Simulation summary

formula & symmetry & system & functional & result \\
\hline
PdSb$_{2}$ & Pa$\bar{3}$ & (001) surface plane, film 12.9 angstroms in thickness & PET-OMat-S (machine-learned potential) & surface energy 0.48 J/m² \\
Mo$_{5}$As$_{4}$ & I4/m & neutral Mo vacancy defect (v$_\text{Mo}$) (12-fold site), molybdenum-rich, 27 atoms/cell & DFT-r2SCAN & formation energy 2.25 eV \\
Ti$_{2}$SiGe & Pmn2$_{1}$ & (100) surface plane, film 5.5 angstroms in thickness & DFT (LDA) & density of states within about 0.2 eV of the Fermi level 0.603 states/eV per atom \\
W$_{2}$MoS$_{3}$O$_{6}$ & Cmmm & - & DFT-PBEsol & density of states within about 0.4 eV of the Fermi level 0.312 states/eV per atom \\